We ran GGA-PBEsol on TiRh2Al8 (Immm) and found that its N(E) within ~0.4 eV of EF is 0.367 states/eV per atom.
When tetragonal Sr2Sb2Te (101) (#139) (film 16.6 angstroms in thickness) is calculated with r2SCAN meta-GGA, the electron affinity (EA) is 2.55 eV.